First-principles data

crystal	symmetry	system	functional	result
CuLaS3Sr	Pnma	-	DFT (r2SCAN)	volume 22.4 Å³/atom
Hf3N4Y	C2/m	-	DFT (r2SCAN)	bulk modulus 249 GPa
Cr3IrN	Pm-3m	-	DFT (r2SCAN)	volume 11.7 Å³/atom
Ir5La	P6/mmm	(10-10) slab	DFT (r2SCAN)	surface energy 1.73 J/m2
AlFe3Si2	P4/mmm	beryllium at an interstitial site	DFT (r2SCAN)	volume that one added Be atom takes up 19.9 Å³; change of the cell's net moment with one Be atom added 4.15 μB
ordered Mg0.75Cd0.25Se	P-43m	sodium atom occupying a cadmium lattice site	r2SCAN+rVV10, against HSE06's band edges	defect's acceptor level, above the valence-band top 0.95 eV; defect's deepest level, from the nearer band edge 0.95 eV
MoNb5	C2/m	(31-3) slab	DFT (r2SCAN)	surface energy 2.35 J/m2
Ge7Ir3	Im-3m	(110) slab	DFT (r2SCAN)	work function 4.46 eV
Cs3Hg4	C2/m	-	r2SCAN+rVV10	volume 41.7 Å³/atom
CGaSc3	Pm-3m	(310) slab	DFT (r2SCAN)	surface energy 1.91 J/m2
La3PI3	I4132	-	DFT (r2SCAN)	energy of formation -1.71 eV/atom
Li2MgGeTe4	I-42m	-	hybrid DFT (HSE06)	calculated band gap 1.66 eV
wurtzite magnesium telluride	P6_3mc	-	DFT (r2SCAN)	electronic permittivity by r2SCAN 4.96
Hg4TeSe3	I-42m	-	r2SCAN+rVV10	net moment 0.00 μB/atom
La3Mg2Pd3In	Ama2	-	DFT (r2SCAN)	net moment 0.00 μB/atom
Bi7Ga16MoS32	I4	-	DFT (r2SCAN)	shear modulus 21 GPa; Young's modulus 49 GPa
Ca5Ge3H	I4/mcm	-	DFT (r2SCAN)	net moment 0.10 μB/atom
B2CrO6Y	R-3	-	r2SCAN+U	energy of the cheapest swap of two unlike atoms 1.28 eV
Hf2TlN	P63/mmc	-	DFT (r2SCAN)	density 14.08 g/cm³; energy above competing phases 23 meV/atom; cohesive energy 5.90 eV/atom; states at Fermi level 0.37 per eV per atom
Ca7Ge6	Pnma	-	DFT (r2SCAN)	mean energy of a set of vacancies 1.09 eV
Ag(SO2)(AsF6)	P21/c	-	DD-r2SCANH with spin-orbit coupling	calculated band gap 7.04 eV
BiOS	Cmce	-	DFT (r2SCAN)	net moment 0.00 μB/atom
Mg4O5V	R-3m	-	DFT (r2SCAN)	shear modulus 129 GPa; Young's modulus 310 GPa
C2O6SrZn	R-3	neutral vacancy on the oxygen sublattice, O-rich	DFT (r2SCAN)	defect formation energy 4.42 eV